Calculated properties

| Crystal | Space group | Method | Density [g/cm³] | Mean distance to the nearest neighbour [Å] | Lattice constant a [Å] | Lattice constant c [Å] | Mean distance from the Ta site to its 16 nearest neighbours [Å] |
|---|---|---|---|---|---|---|---|
| TiTa3Co8 | P3m1 | PBEsol | 12.19 | 2.456 | 4.683 | 7.621 | 2.774 |